Simulation summary

r2SCAN run on B₄PAsSb₂ [R3m] finished: average electron effective mass = 0.31 m₀
rVV10 run on Sb2O2Se [P21/m] finished: average electron effective mass = 0.68 m₀
r2SCAN run on AlGa₄P₃As₂ [Imm2] (remark: doubtful) finished: average electron effective mass = 0.33 m₀
PBEsol run on ScInO₃ [R32] finished: average electron effective mass = 0.35 m₀
BEEF-vdW run on LiTiPdGa [F-43m] finished: average electron effective mass = 2.01 m₀
PBEsol+D3(BJ) run on sodium antimony hexafluoride [R3̄], lattice parameters set to NaBiF₆ values finished: average electron effective mass = 0.88 m₀
LDA run on SnGaNaO₄ [I4̄] finished: average electron effective mass = 0.37 m₀
r2SCAN run on AlGa5N6 [R3] finished: average electron effective mass = 0.21 m₀
r2SCAN run on ZnCd₄Mg₂Se₇ [R3m] finished: average electron effective mass = 0.14 m₀
LAK run on CaSiO₂S [P4mm] finished: average electron effective mass = 0.34 m₀
TPSS run on Mg₂AsP₇ [P1] finished: average electron effective mass = 0.40 m₀
PBEsol run on Bi₃SbO₂Te₄ [Cm] finished: average electron effective mass = 0.18 m₀
PBEsol+D3 run on Cs₂GeP₂ [Ibam] finished: average electron effective mass = 0.79 m₀
PBEsol run on AuKCsP [P2₁/m] (remark: doubtful) finished: average electron effective mass = 0.33 m₀
r2SCAN run on KCs₃RbF₅ [Cm] finished: average electron effective mass = 0.45 m₀
LDA run on half-Heusler FeTaSb finished: average electron effective mass = 0.34 m₀
GLLB-SC run on MgCaSe₂ [R3̄m] finished: average electron effective mass = 0.42 m₀
MGGAC run on BaSiSe₃ [C2/m] finished: average electron effective mass = 0.74 m₀
r2SCAN+D3(BJ)-ATM run on BaSnTeO6 [P-6c2] finished: average electron effective mass = 0.47 m₀
r2SCAN run on Mg2AlNO2 [Cmc21] finished: average electron effective mass = 0.33 m₀
MGGAC run on Na₄OBrI [I4mm] finished: average electron effective mass = 0.35 m₀
PBEsol+D3 run on Zn₃Te₂Cl₂ [I2₁3] finished: average electron effective mass = 0.49 m₀
PBEsol run on Ag₂KPTe₄ [I4̄2m] finished: average electron effective mass = 0.13 m₀
LDA run on SbVO₄ [I4₁/amd] (remark: doubtful) finished: average electron effective mass = 0.81 m₀